| Crystal | Space group | Case | Theory | Remark | Result |
|---|---|---|---|---|---|
| tetragonal SrMoO<sub>4</sub> | - | Ta<sub>Mo</sub>, 1 out of 4 | r²SCAN+D3(BJ)-ATM | - | energy of substitution 0.18 eV |
| Y2AsSb | P63/mmc | (11-20) surface, 10.4 Å film | vdW-DF-cx | - | work function φ 3.67 eV |
| SrY4In5 | P4/mmm | (101) surface, 11.1 Å film | mBEEF | doubtful | DOS within ~0.2 eV of E<sub>F</sub> 0.755 states/eV per atom |
| In4P3As | - | (11-20) film, about 10 Å thick ({110} on the underlying cubic axes) | HSEsol | - | electron affinity (EA) 4.02 eV |
| monoclinic BeZn<sub>2</sub>Hg<sub>2</sub>Te<sub>5</sub> | Pm, No. 6 | - | PBEsol | - | cell volume per atom 29.3 Å³/atom |
| MoVS<sub>3</sub>Se | - | I<sub>S</sub> (site 2 of 3) in a sheet, 5.56% I-doped | r²SCAN+SOC | doubtful | work function φ 5.98 eV |
| monoclinic ordered CdS<sub>0.75</sub>Te<sub>0.25</sub> | Cm, No. 8 | (010) face, 8.5 Å thin film | BLYP | doubtful: it includes the strain energy of another functional's geometry | specific surface energy 0.17 J/m^2 |
| tetragonal ZrMnPt<sub>2</sub> | P4/mmm, No. 123 | - | PBEsol+DMFT | - | long-time d-shell moment in the paramagnet (maximum over sites) 3.178 μB; largest equal-time local magnetic moment of any d shell 3.420 μB |
| monoclinic ordered Ta<sub>0.25</sub>Nb<sub>0.75</sub>Mo | P2/m, No. 10 | - | r²SCAN+SOC | - | cell volume per atom 16.7 Å³/atom |
| La2NiTiO6 | R-3 | (11-20) surface, 11.1 Å film | HISS | not the ground state | IP 6.99 eV |
| tetragonal FrTl<sub>2</sub>Cl<sub>3</sub> | I4/mmm, No. 139 | neutral V<sub>Cl</sub> (next to 1 Fr and 5 Tl), 30-atom supercell, referenced to the pure elements | HSE06 | doubtful: it includes the strain energy of another functional's geometry | defect formation energy 3.37 eV |
| monoclinic ordered Hf<sub>1.5</sub>Zr<sub>1.5</sub>NbN<sub>4</sub> | C2/m, No. 12 | neutral V<sub>Nb</sub>, cell size N<sub>atoms</sub> = 48 | r2SCAN | - | avg. 1NN radial relaxation around the defect (+ outward, − inward) 0.020 Å; greatest distance moved by any host atom 0.103 Å |
| orthorhombic LaYCo<sub>4</sub> | Pmmm, No. 47 | - | PBEsol | - | DOS within ~0.4 eV of E<sub>F</sub> 1.015 states/eV per atom; spin polarisation of the electronic states near the Fermi level -48.94 %; largest on-site spin moment 0.833 μB |
| tetragonal ordered BeSn<sub>0.5</sub>Ge<sub>0.5</sub>P<sub>2</sub> | I-4, No. 82 | (100) face, 10.5 Å thin film | HSE06 | doubtful: the cells may differ in a second way, such as a distortion that only some of them made, so their differences needn't come from the stated change | IP 5.37 eV |
| tetragonal MnGaGe | P4/nmm, No. 129 | Zn<sub>Ga</sub>, 1 out of 8 | HSE06 | - | DOS within ~0.4 eV of E<sub>F</sub> 0.249 states/eV per atom; spin polarisation of the electronic states near the Fermi level -0.43 %; total magnetization of the cell 29.67 μB; largest on-site spin moment 3.992 μB |
| SnSi3CGe3 | Amm2 | (010) surface, 20.6 Å film | PBEsol | doubtful: the cells may differ in a second way, such as a distortion that only some of them made, so their differences needn't come from the stated change | specific surface energy 0.50 J/m^2 |
| InSn3 | - | (0001) film, about 11 Å thick | HSE06 | doubtful: this k-mesh is coarse for a metal | work function φ 4.06 eV |
| rhombohedral BaRh<sub>2</sub>Zn | R3m, No. 160 | (11-20) face, 10.9 Å thin film | HISS+SOC | - | work function φ 3.01 eV |
| trigonal YSiTe<sub>3</sub> | P-31m, No. 162 | two-dimensional (2D) nanosheet, 3L | r²SCAN+D3(BJ) | - | cleavage energy E<sub>cl</sub> 0.27 J/m^2 |
| monoclinic CsSnF<sub>2</sub>Br | Cm, No. 8 | (010) face, 3.6 Å thin film | r2SCAN | doubtful: it includes the strain energy of another functional's geometry | specific surface energy 0.14 J/m^2 |
| perovskite YGaO<sub>3</sub> | Pnma, No. 62 | - | PBEsol | - | direction-averaged hole mass m<sub>h</sub> (harmonic mean) 1.131 mₑ |
| trigonal Sn<sub>5</sub>Ge<sub>7</sub> | P3, No. 143 | Bi<sub>Sn</sub> (next to 1 Ge and 3 Sn), 1 out of 15 | LDA | - | DOS within ~0.4 eV of E<sub>F</sub> 0.194 states/eV per atom |
| orthorhombic YZr<sub>2</sub>Ga | Cmcm, No. 63 | (010) face, 10.3 Å thin film | PBEsol | - | work function φ 2.99 eV |
| tetragonal HfPdCu | I4mm, No. 107 | (100) face, 8.4 Å thin film | HSE06 | doubtful: it includes the strain energy of another functional's geometry | specific surface energy 2.30 J/m^2 |